Computed values

crystal  system  method  remark  C_Q(¹⁷O) [MHz]
amorphous InGaZnO4 (cooled at 270 K/ps)  O atom (bonded to 1 In, 1 Ga and 1 Zn; 2.88 Å from the defect) at interstitial H (charge -1; as H on metal; nearest metals Ga at 1.6 Å, Ga at 2.0 Å, In at 2.6 Å, Zn at 3.5 Å and Zn at 3.5 Å)  HSE06 on r2SCAN geometries  such values missed their lab check; a learned potential made the glass; usually not the lowest form at this charge  -6.13